First-principles data

3C-silicon carbide, tin-on-carbon substitution (Sn_{C}), charge-neutral | HSE06 (partly with r²SCAN force constants) + T-matrix and Boltzmann transport (remark: the same calculation in r2SCAN missed its lab check; may not be converged in the phonon mesh) | lattice contribution to the thermal conductivity at 300 K with 1 × 10¹⁷ defects per cm³: 535 W/(m·K) | κ_lat(300 K) at a defect concentration of 1×10¹⁸ cm⁻³: 500 W/(m·K) | κ_L at 300 K with 1 × 10¹⁹ defects/cm³: 385 W/(m·K) | 300 K lattice thermal conductivity at a defect density of 1E20 cm-3: 182 W/(m·K)
the reaction SiH2N(CH3)2* → N(CH3)2* + SiH2* on Si-terminated HfSi(210) (axes b < c < a) | harmonic transition-state theory on rev-vdW-DF2 (remark: this method missed its lab check on barriers) | log10 of the forward rate constant in s⁻¹ at 200 °C: 5.2 | log10 of the forward rate constant in s⁻¹ at 300 °C: 6.7 | log10 of the forward rate constant in s⁻¹ at 400 °C: 7.8 | log10 of the reverse rate coefficient in s⁻¹ per surface site at 300 °C, for unit coverages of the reacting species: 8.4
AlTa2C [P63/mmc, no. 194], copper diffusion by exchange with a vacancy, substituting for Al, as a complex with a vacant Al site | PBEsol on r²SCAN geometries (remark: not checked against measurements) | E_b(solute–vacancy), with E_b > 0 for attraction: -0.12 eV
second transition state in the aqueous cleavage of the B-O bond of [B(OH)3-OSiH3]⁻ (a cluster model of borosilicate glass) by F⁻, 3 further explicit waters, etchant at 1 mol/L, dissociative path; at this point: B-F forms | ωB97M-V/SMD//B3LYP-D4 (remark: continuum solvation is poor at so high a charge) | partial charge on the central B from IAO population analysis: 0.92 e | partial charge on the leaving oxygen from intrinsic atomic orbital analysis: -1.05 e | Wiberg bond index of the forming B–F bond: 0.27
Pt(MeCp)Me3 adsorbed on bare Mo(110), 0.89 intact molecules per nm² | r²SCAN+rVV10 (remark: partly dissociated, with a bond stretched by over 18%) | surface distortion energy: 0.53 eV | distortion energy of the adsorbate, E_dist,ads: 5.61 eV | interaction energy (E_int) of the distorted fragments, adsorbate and surface: -10.15 eV | E_ads,nl (nonlocal dispersion part of the adsorption energy): -1.10 eV
ordered Hf0.5Zr0.5O2 [Pc, no. 7], antimony-on-hafnium substitution (Sb_{Hf}), polar orthorhombic phase, Hf and Zr in alternate (001) planes, charge -1, atom: Sb with 7 O at 2.07 to 2.63 Å, part of the defect | PBEsol ΔSCF on r²SCAN geometries (remark: such values missed their lab check, which had only other elements) | Sb 3d BE shift referenced to the antimony-on-hafnium defect with charge +1: -1.62 eV
S at the Rh/TaN coincidence phase boundary, (111) plane of Rh against the Ta-terminated (0001) plane of WC-type TaN, Γ = 1/1.00 atoms/nm², 16:13 interface supercell, twisted by 13.9°, TaN lattice strained 1.5% and 1.5% | DFT (r2SCAN) (remark: not checked against measurements; an idealized interface, with no sites tried inside the TaN; the host has moments that may be an artifact; the conductor would break within itself first) | E_seg^FS, solute from a bulk substitutional site in Rh to the Rh fracture surface (negative = binding): -3.52 eV
reaction Ir(MeCp)(cod)* → Ir(MeCp)* + cod* on Ir(211), cod: 1,5-cyclooctadiene | rev-vdW-DF2 (remark: this method puts whole depositions too far uphill) | reaction energy with each species adsorbed separately: -1.41 eV